According to r2SCAN meta-GGA, Rb2LiIrBr6 in P-3m1 (+1.2% biaxial strain in the (11-20) plane) has an out-of-plane strain normal to (11-20) of -0.448 %. At the DFT-LDA level, K2NaSbO4 in I-4 (remark: doubtful: it relaxed to a cell whose proportions differ from the given one's by over 8%) shows an orientationally averaged effective hole mass (harmonic average) of 5.545 m₀. At the SCAN level, La2Rh in P-3m1 shows an atomic volume of 34.6 Å^3/atom. According to GGA-PBEsol, BeZn5SSe5 in Pm (at a pressure of 1.5 GPa) (remark: without LO-TO splitting) has a highest optical phonon frequency at Γ of 493 cm⁻¹. At the mBEEF level, In2Sc3N5 in C2/m shows an E_f of -1.15 eV atom⁻¹. According to GGA-PBEsol, Y3ZnAlIn in I4/mmm has a speed of sound (longitudinal, polycrystalline) of 4.602 km/s, a polycrystalline transverse sound velocity of 2.613 km/s and a Debye temperature derived from elastic moduli of 302.5 K. At the MACE-MPA-0+D3(BJ) (machine-learned potential) level, BaNbSbO6 in Cm shows a polycrystalline transverse sound velocity of 2.751 km/s and a Debye temperature derived from elastic moduli of 360.6 K. At the AFQMC level, Sr2SeTe in R-3m shows an atomisation energy per atom of 4.250 eV atom⁻¹.